The recoil ejection of SiH3 from the surface of H-terminated Si(110) with an additional 3.2 H per nm² (1.25 nm² cell, 0 K, initial velocity along the outward normal given to the whole SiH<sub>3</sub> unit, which is anchored by 1 Si-Si bond and whose Si sits 0.91 Å below the top atom) was studied in r2SCAN molecular dynamics (remark: this method missed its lab check on differences between elements' cohesive energies; the threshold for a recoil of one of its atoms alone could be quite different), where its threshold recoil energy equals 3.99 eV and its ratio of the threshold recoil energy T<sub>th</sub> to the fixed-atom removal energy E<sub>rem</sub> equals 1.38.
Within r2SCAN molecular dynamics, the recoil ejection of Si from the surface of bare 4H-SiC(11-20) (outward normal impulse on the silicon atom, bound to the surface via 3 carbon neighbors and recessed 0.23 Å from the highest atom, 1.07 nm² simulation cell at 0 K) (remark: not checked against measurements) is found to have a threshold recoil energy of 13.4 eV and a ratio of the threshold recoil energy T<sub>th</sub> to the fixed-atom removal energy E<sub>rem</sub> of 1.22.